Simulation summary

barium iron niobium oxide Ba2FeNbO6 (space group I4/mmm) | PET-OMat-S (machine-learned potential) | E_rel (reference: P4/mmm ordering, 33% unlike pairs): -30.25 meV/atom
barium strontium hafnium oxide BaSrHf2O6 (space group P4/mmm), P4/mmm atomic arrangement with 67% mixed pairs | rev-vdW-DF2 (remark: doubtful: it includes the strain energy of another functional's geometry) | E_rel (reference: P4/mmm ordering, 33% unlike pairs): 2.098 meV/atom
Mg6AuAg intermetallic (space group P4/mmm), P4/mmm atomic arrangement with 67% mixed pairs | r²SCAN+D4 (remark: doubtful: it includes the strain energy of another functional's geometry) | E_rel (reference: P4/mmm ordering, 33% unlike pairs): 2.102 meV/atom
Hf2MnCo intermetallic (space group P4/mmm), P4/mmm atomic arrangement with 67% mixed pairs | r2SCAN (remark: doubtful: it includes the strain energy of another functional's geometry) | E_rel (reference: P4/mmm ordering, 33% unlike pairs): 14.79 meV/atom